Computed values

With HSE06 (partly with r2SCAN force constants) + T-matrix and Boltzmann transport, we obtain for C on O's site in α-Ga2O3 (space group R-3c) (charge -1, 1 unpaired electron, no free-carrier scattering, 1e20 defects/cm³, averaged over directions) (remark: the same calculation in r2SCAN missed its lab check on dopants that give free carriers; the defect's scattering is probably a little low; leaves out scattering by the defect's spin or reorientation; the change in the bonds probably reaches beyond the atoms calculated) a phonon thermal conductivity degradation (T = 300 K) of 5.2 % and an additional thermal resistivity at 300 K of 3.7 m K/kW.
With r2SCAN + T-matrix and Boltzmann transport, we obtain for an Y atom occupying an In lattice site in wurtzite InN (charge state 0, defect concentration 1×10²⁰ cm⁻³, orientational average) (remark: this method missed its lab check) a phonon thermal conductivity degradation (T = 300 K) of 26 % and an additional thermal resistivity at 300 K of 3.0 m K/kW.
With HSE06 (partly with r2SCAN force constants) + T-matrix and Boltzmann transport, we obtain for the C interstitial in alpha-Al<sub>2</sub>O<sub>3</sub> (charge state -2, free-carrier scattering neglected, defect concentration 1 × 10²⁰ cm⁻³, directionally averaged) (remark: the same calculation in r2SCAN missed its lab check on dopants that give free carriers; the defect's scattering is probably a little low) a phonon thermal conductivity degradation (T = 300 K) of 30 % and an additional thermal resistivity at 300 K of 11 m K/kW.
Calculations on the Mg interstitial in rutile GeO<sub>2</sub> (charge state +2, free-carrier scattering neglected, defect concentration 1 × 10²⁰ cm⁻³, directionally averaged) with HSE06 (partly with r2SCAN force constants) + T-matrix and Boltzmann transport (remark: the same calculation in r2SCAN missed its lab check on dopants that give free carriers; the defect's scattering is probably a little low) yield a phonon thermal conductivity degradation (T = 300 K) of 36 % and an additional thermal resistivity at 300 K of 11 m K/kW.